Calculated properties

With HSE06, we obtain for Al on Zr's site next to interstitial H in monoclinic ZrO2 (space group P21/c) (in its lowest form at each charge) (remark: not checked against measurements) a lowest principal value of the force dipole tensor at defect charge q = -2, Fermi level at the top of the valence band (positive when it dilates the crystal) of -10.8 eV, an elastic dipole tensor, middle principal component, q = -2, EF at VBM, positive if the defect expands the lattice of -3.6 eV and a largest eigenvalue of the defect force-dipole tensor at charge -2, with the Fermi level at the valence band edge (positive when the defect expands the lattice) of 3.7 eV.
Calculations on an added Cd atom in a-SiO2 (electron chemical potential at midgap) with r2SCAN+rVV10 on r2SCAN geometries (remark: not checked against measurements; a learned potential made the glass; no lower charge was tried) yield a most stable charge state of 0.00 e.
With scalar-relativistic CCSD(T), we obtain for an isolated pair of neutral Y and I atoms (lowest electronic state found, spin-unrestricted) (remark: unlike r2SCAN's) a net number of unpaired electrons at 1.5 Å of 2 and a net number of unpaired electrons at 1.6 Å of 0.00.
With unimolecular rate theory on PBE0-D3(BJ), we obtain for gaseous NCCHO (10 Pa in 100 Pa N2) (remark: the same calculation in ωB97M-V missed its lab check on main-group rates; faster routes may be missing) a base-10 logarithm of the total one-step unimolecular dissociation rate in s⁻¹ at 100 °C of -25.1, a base-10 logarithm of the total one-step unimolecular dissociation rate in s⁻¹ at 200 °C of -17.2, a base-10 logarithm of the total one-step unimolecular dissociation rate in s⁻¹ at 300 °C of -12.0, a base-10 logarithm of the total one-step unimolecular dissociation rate in s⁻¹ at 400 °C of -8.4 and a temperature for a total one-step unimolecular decomposition rate of 0.01 s⁻¹ of 725 °C.
Calculations on an added Ru atom in a-Zr41Si11N48 (starting positions at the largest voids, after relaxation, mean over sites) with r²SCAN (remark: this method missed its lab check; a learned potential made the glass; single hops understate the barrier to diffusion) yield a migration barrier of the lowest-energy single hop, relative to its starting site of 1.16 eV and a saddle-point solution energy of the lowest-barrier hop vs. bulk Ru of 1.58 eV.
With HSE06, we obtain for a boron interstitial (B(i)) in 4H-SiC (4H polytype, charge +2, spin 1/2, about C3v symmetry, nucleus: Si with 4 C at 1.87 to 1.94 Å, 2.46 Å from the atom with the most spin, mean of 3 alike) (remark: the isotropic part lacks core polarization) an isotropic hyperfine constant a(²⁹Si) of -46.9 MHz and an axial spin-dipolar term b of the ²⁹Si A-tensor (A∥ = a_iso + 2b) of -1.90 MHz.
With r²SCAN, we obtain for fcc Cu symmetric tilt Σ5 (310)/[001] GB with Zr solute (on a Cu site at a distance of 2.7 Å from the grain boundary plane, 1 solute atom per 0.81 nm² of boundary) (remark: this method missed its lab check) a segregation energy ΔE_seg from a bulk Cu substitutional site (negative if bound) of -0.31 eV.
With rev-vdW-DF2, we obtain for the dissociation step *CNH → *NH + *C on the Si-terminated (10-12) facet of NbSi2 a carbon-nitrogen distance in the activated complex (bond being broken) of 2.05 Å, a magnitude of the TS imaginary frequency with the slab atoms held fixed of 332 1/cm, a net Bader charge of the adsorbate at the transition state of -2.47 e and a zero-point vibrational energy correction to the forward reaction barrier of -0.10 eV.
With ωB97M(2)//PBE0-D3(BJ), we obtain for the gas-phase reaction Be(OMe)2 → BeH(OMe) + HCHO (remark: not checked against measurements) a ΔH(298 K) of reaction of 212.4 kJ/mol.
Calculations on an F atom (bonded to Si) of intact adsorbed SiF4 on RuAl(110) (clean surface) (adsorbate coverage of 1.00 per nm²) with PBEsol ΔSCF on r2SCAN+rVV10 geometries (remark: not checked against measurements; partly dissociated, with a bond stretched by over 18%; at best metastable, as a reacted form is lower) yield a F 1s core-electron binding energy shift (ΔCEBE) relative to F bound to Si in an isolated SiF4 molecule once the adsorbate-free substrate's work function is added of -4.20 eV.
Calculations on the reaction HfCp2Me2 → Hf(C5H5)2Me* + Me* (HfCp2Me2 = bis(cyclopentadienyl)dimethylhafnium) at a full inhibitor layer of ethanol (bound by EtOH → C2H5O* + ½ H2; 6.7 per nm²), less one molecule per cell, on bare W(110) (1.48 nm² cell, gas at 10 Pa) with transition-state theory on rev-vdW-DF2//r2SCAN+rVV10 (remark: not checked against measurements; a product has no bond to the surface, and might desorb; an unconfirmed saddle; the product can fall back, so it assumes a further step that takes 1 s; the reference layer relaxed to a lower form; with estimated vibrations) yield a common logarithm of the net per-site reaction rate in s⁻¹ at 150 °C, competition from other reactions ignored of -24.3, a common logarithm of the net per-site reaction rate in s⁻¹ at 250 °C, competition from other reactions ignored of -21.5 and a common logarithm of the net per-site reaction rate in s⁻¹ at 350 °C, competition from other reactions ignored of -20.7.
With PBE0-D3(BJ)//ωB97X-D3(BJ), we obtain for the pre-reactive complex for gas-phase ligand exchange between IrF6 and AlH3 to form IrHF5 and AlH2F (spin quartet) (remark: not checked against measurements; a structure keeps a stray imaginary mode; strong spin-orbit coupling is left out) a 298 K enthalpy referenced to the isolated reactants of -208.2 kJ/mol.
With PBEsol on HSE06 geometries, we obtain for the hydrogen-aluminum pair (H(i)–Al(Hf)) in baddeleyite-type HfO2 (charge -1, spin 1/2, about C1 symmetry, nucleus: O with 4 Hf at 2.12 to 2.28 Å, 2.16 Å from the atom with the most spin) (remark: this charge is never the stable one; the sign means little, as η is near 1) a ¹⁷O NQCC of -0.45 MHz.
Calculations on the reaction Cl* + H* → HCl(g) (recombinative desorption) at neighbouring atoms of two dimers in one row (Si-Cl and Si-H) on otherwise clean Si(001)-2×1 having one As atom as dimer partner of the first atom (periodic surface cell, 2.36 nm²) with rev-vdW-DF2//r2SCAN+rVV10 (remark: r2SCAN+rVV10 missed its lab check on barriers; the saddle may be that of another motion) yield an activation energy Ea of 2.76 eV.
With r2SCAN+rVV10, we obtain for the etch step F2(g) → F (on a further Ge and a further Ge) + F (on its neighbour Si), with the surface's Ge-Ge parted (the first reaction of F2 near the Ge-Si back bond of (*Si)2GeF2; once the site has reacted with 1 F2) on Si0.5Ge0.5(100)-(2×1), with one F on each dimer atom (at a site where one Ge atom starts bonded to F at 1.72, F at 1.77, Si at 2.39, Si at 2.40 Å, 1.22 nm² cell) (remark: one random arrangement of the alloy; the saddle may be that of another motion) a zero-point vibrational energy correction to the barrier from the adsorbed state of -0.01 eV and a zero-point correction to the apparent activation barrier, measured from the separated reactants of 0.01 eV.
With HSE06, we obtain for manganese substituting for silicon (Mn(Si)) in beta-Si3N4 (space group P63/m) (charge +1, spin 1, about Cs symmetry, nucleus: N with 1 Mn at 1.74 Å and 2 Si at 1.78 Å, 1.74 Å from the atom with the most spin) a nitrogen-14 hyperfine interaction tensor eigenvalue closest to zero of -2.97 MHz, a ¹⁴N HFC principal value Aii (second largest in magnitude) of -7.37 MHz, a ¹⁴N HFC tensor principal value of greatest magnitude of -9.55 MHz and a core-polarization correction to the ¹⁴N Fermi-contact hyperfine coupling of 3.58 MHz.